An O atom (bonded to 2 In and 2 Zn; 3.52 Å from the defect) at interstitial H (charge -1; as a hydroxyl; nearest metals Zn at 2.5 Å, Ga at 2.6 Å, Zn at 2.6 Å, Ga at 2.8 Å and In at 2.8 Å) in amorphous InGaZnO4 (cooled at 270 K/ps) was studied in LAK on r²SCAN geometries (remark: such values missed their lab check; a learned potential made the glass; it may ionize in a larger cell; metals trap two of the electrons, and in HSE06 such forms are almost never as stable as charge +1), where its ¹⁷O NMR quadrupolar coupling parameter C_Q equals 2.00 MHz.